TiSiC2 (space group P3m1), +1% uniaxial strain along [1-100]
functional: GGA-PBEsol
vt (polycrystal): 4.628 km s⁻¹
elastic Debye temperature θD: 682.4 K

magnesium germanium nitride (space group No. 160), -1.2% isotropic strain within the (0001) plane
functional: GGA-PBEsol
vt (polycrystal): 4.002 km s⁻¹
elastic Debye temperature θD: 585.4 K

fluorite-type ScH2 (space group Fm-3m)
functional: DFT-LDA
remark: doubtful
vt (polycrystal): 4.833 km s⁻¹
elastic Debye temperature θD: 779.2 K

ScAlN2 (space group P4/mmm)
functional: PET-OMAD-S (machine-learned potential)
vt (polycrystal): 6.437 km s⁻¹
elastic Debye temperature θD: 981.9 K

Na8SO3 (space group Pm-3m)
functional: GGA-PBE
vt (polycrystal): 3.210 km s⁻¹
elastic Debye temperature θD: 414.5 K

AlAs3Ga2 (space group No. 119)
functional: GGA-PBEsol
vt (polycrystal): 2.967 km s⁻¹
elastic Debye temperature θD: 346.0 K

H4Na2Pt (space group No. 139), +2% isotropic strain within the (001) plane
functional: GGA-PBEsol
vt (polycrystal): 1.688 km s⁻¹
elastic Debye temperature θD: 236.6 K

Cu3LaAl2O6 (space group C2/m)
functional: GGA-PBEsol
vt (polycrystal): 3.209 km s⁻¹
elastic Debye temperature θD: 466.9 K

Ge2SiC (space group P-4m2), +1.5% biaxial strain in the (001) plane
functional: GGA-PBEsol
vt (polycrystal): 3.976 km s⁻¹
elastic Debye temperature θD: 513.0 K

ordered Zn0.5Hg0.5S (space group No. 115)
functional: GGA-PBEsol
vt (polycrystal): 1.920 km s⁻¹
elastic Debye temperature θD: 229.1 K

ordered Mg2Sn0.25Si0.75 (space group No. 221)
functional: GGA-PBE
vt (polycrystal): 3.943 km s⁻¹
elastic Debye temperature θD: 458.8 K

ScInN2 (space group P-4m2), -2% biaxial strain in the (001) plane
functional: GGA-PBEsol
vt (polycrystal): 2.749 km s⁻¹
elastic Debye temperature θD: 378.1 K

LiNaS (space group No. 216)
functional: GGA-PBE
vt (polycrystal): 2.600 km s⁻¹
elastic Debye temperature θD: 320.3 K

ordered Sn0.25Si0.75O2 (space group No. 71)
functional: GGA-PBEsol
vt (polycrystal): 5.401 km s⁻¹
elastic Debye temperature θD: 860.7 K

AlBaGeH (space group No. 156), under uniaxial strain of +1.6% in the [0001] direction
functional: GGA-PBEsol
vt (polycrystal): 2.863 km s⁻¹
elastic Debye temperature θD: 341.0 K

Ba3MgS4 (space group No. 221)
functional: GGA-PBE
vt (polycrystal): 2.583 km s⁻¹
elastic Debye temperature θD: 273.5 K

GaHSiSr (space group No. 156), +1% isotropic strain within the (0001) plane
functional: GGA-PBEsol
vt (polycrystal): 3.228 km s⁻¹
elastic Debye temperature θD: 401.8 K

MgPb3Se4 (space group Pm-3m)
functional: GGA-PBEsol
vt (polycrystal): 2.045 km s⁻¹
elastic Debye temperature θD: 226.1 K

AlAsB2P2 (space group No. 119)
functional: DFT-LDA
vt (polycrystal): 5.192 km s⁻¹
elastic Debye temperature θD: 697.8 K

MgPbS2 (space group No. 123)
functional: GGA-PBEsol
vt (polycrystal): 2.603 km s⁻¹
elastic Debye temperature θD: 306.3 K

LaSn2Pb (space group P4/mmm)
functional: DFT-LDA
vt (polycrystal): 1.853 km s⁻¹
elastic Debye temperature θD: 206.2 K

L10 PdPt (space group No. 123)
functional: PET-OMAD-S (machine-learned potential)
vt (polycrystal): 1.812 km s⁻¹
elastic Debye temperature θD: 248.9 K

ordered HgTe0.25Se0.75 (space group No. 215)
functional: PET-OMAD-S (machine-learned potential)
vt (polycrystal): 1.305 km s⁻¹
elastic Debye temperature θD: 140.6 K

ordered CaSe0.25S0.75 (space group No. 221)
functional: PET-OMAD-S (machine-learned potential)
vt (polycrystal): 3.572 km s⁻¹
elastic Debye temperature θD: 413.7 K